First-principles data

According to DFT-r2SCAN, hexagonal B1 C1 Ni4 (P-6m2, #187) ((1,1) superlattice) has a density of states within about 0.4 eV of the Fermi energy of 0.482 states/eV per atom.
At the HISS level, a sheet of Mg2Ga2S5 (two layers, parallel, S over Ga) shows a valence band maximum below the vacuum level of 6.48 eV.
At the RPA@r2SCAN level, monoclinic Mg1 N2 Si1 (Cm, #8) shows a heat of formation of -1.17 eV atom⁻¹.
At the DFT-r2SCAN level, an ultrathin sheet of S1 Te1 W1 (bilayer, 0° twist, S atop Te) (remark: doubtful) shows an electron work function of 3.07 eV.
At the DFT-HSE06 level, tetragonal As1 Bi1 Ga2 (P-4m2, #115) shows a calculated VBM–CBM gap of 0.00 eV.
At the DFT-HSE06 level, tetragonal Ir1 Pt1 Rh6 (P4/mmm, #123) ((1,1) superlattice) shows a density of states within about 0.4 eV of the Fermi energy of 0.931 states/eV per atom.
At the DFT-PBEsol level, Mn10FeCo (Cmmm) (2 + 2 superlattice) (remark: doubtful) shows a mean separation ⟨d⟩ between iron and its 12 closest neighbors of 2.447 angstrom.
At the PET-OMat-S (machine-learned potential) level, orthorhombic Co1 Fe1 Ni1 Pt1 (Pmm2, #25) ((1,1) superlattice) shows a Debye temperature from elastic constants of 393.2 K.
At the DFT-HSE06 level, trigonal Al1 Ga1 N2 (P3m1, #156) ((2,2) superlattice) shows an arithmetic mean of the Voigt and Reuss shear moduli of 123.7 GPa, a VRH Young's modulus of 309.1 GPa, a polycrystalline Poisson's ratio ν (Hill average) of 0.249, an empirical Vickers hardness estimate of 18.68 GPa, a longitudinal wave speed c_L in a polycrystal of 8.819 km s⁻¹ and a v_t (polycrystal) of 5.097 km s⁻¹.
According to DFT-r2SCAN, monoclinic As2 Ba1 In4 P2 Sr3 (Cm, #8) ((2,2) superlattice) has a nearest-neighbor distance averaged over P atoms of 2.469 angstrom and a nearest-neighbor distance averaged over As atoms of 2.539 angstrom.
At the DFT-PBEsol level, Sr2MnZnO2SeS (P3m1) (2 + 2 superlattice) shows a heat of formation of -1.78 eV atom⁻¹.
At the DFT-HSE06 level, YNi2In (Pmma) shows a density of states within about 0.4 eV of the Fermi energy of 0.460 states/eV per atom.